DFT results

We ran PBE on tetragonal PbTiO₃ (-2.4% (110) biaxial strain) and found that its lattice strain perpendicular to the (110) planes is 1.097 %.
When Al2PAs (R3m) is calculated with HSE06@PBE, the theoretical min. direct gap is 2.997 eV.
We ran Stillinger-Weber (force field) on wurtzite ZnS (P6₃mc, No. 186) (ε_biax = -3.6% in the (112̄0) plane, all other strains zero) and found that its elastic strain energy is 42.13 meV per atom and its avg. in-plane stress (+ = tension) is -12.23 GPa.
When NbInS₂ (P6̄m2, No. 187) is calculated with PBEsol (remark: without LO-TO splitting), the maximum zone-center phonon frequency (no LO-TO splitting) is 437 1/cm.
We ran PBEsol on rhombohedral LaAlO3 (R-3c) (+2% biaxial strain in the (0001) plane) and found that its unit-cell parameter a is 5.460 Å, its length of lattice vector c is 12.93 Å, its density is 6.386 g cm⁻³, its ⟨dNN⟩ is 2.037 Å, its shortest bond length from Al to its first coordination sphere is 1.924 Å and its longest Al bond length in the first coordination shell is 1.924 Å. In the lab, unstrained LaAlO3 (perovskite, R-3c) shows a = 3.791 Å (298 K, pseudo-cubic) and a density of 6.532 g/cm³ (from unit-cell volume).
When ordered Zr₀.₅Ti₀.₅N (P6̄m2, No. 187) (+1.5% (0001) biaxial strain) is calculated with PBEsol, the lowest zone-centre optic mode frequency (negative when imaginary) is 202.2 1/cm.
When BAl₅N₆ (R3, No. 146) is calculated with PBE, the theoretical VBM–CBM gap is 4.3 eV.
When Ti₂O₃ (R3̄m, No. 166) is calculated with PBE+U (remark: doubtful: it relaxed to a cell whose proportions differ from the given one's by over 8%), the theoretical min. direct gap is 1.687 eV.
When Hf₇V (P6̄m2, No. 187) is calculated with PET-OMat-S (machine-learned potential), the lowest zone-centre optic mode frequency (negative when imaginary) is 30.61 1/cm.
When LiGaS2 (P21) (+1.2% uniaxial strain along [100]) is calculated with PBEsol, the unit-cell parameter a is 6.620 Å, the cell length b is 6.181 Å, the length of lattice vector c is 7.973 Å, the density is 2.866 g cm⁻³, the ⟨dNN⟩ is 2.284 Å and the shortest bond length from Ga to its first coordination sphere is 2.204 Å. In experiments on unstrained LiGaS2 (Pna21), the density is 2.94 g/cm³ (calculated X-ray density).
We ran GW (G0W0@PBE) on h-BN (P63/mmc) and found that its theoretical VBM–CBM gap is 5.1 eV. Experimentally, BN (P63/mmc) has a band gap of 6.0 eV (hexagonal).
We ran PBE on InAlPAs (Pmm2, No. 25) (at 1 GPa) and found that its theoretical VBM–CBM gap is 1.0 eV.
We ran PBEsol on Fe₂Ni (I4/mmm, No. 139) (at 1.5 GPa) and found that its theoretical VBM–CBM gap is 0.0 eV.
When EuSn₃ (P4/mmm, No. 123) is calculated with PBEsol, the formation enthalpy is -0.6 eV per atom. Measurements on EuSn3 (AuCu3 type, Pm-3m) find a formation enthalpy of -50.48 kcal/mol, or -0.5473 eV/atom.
When Pb₃N₂P₂ (Pm, No. 6) is calculated with PBE, the volume per atom is 24 Å³/atom.
We ran PW91 on ordered Ga₀.₅Al₀.₅P (P3m1, No. 156) and found that its lowest zone-centre optic mode frequency (negative when imaginary) is 90.92 1/cm.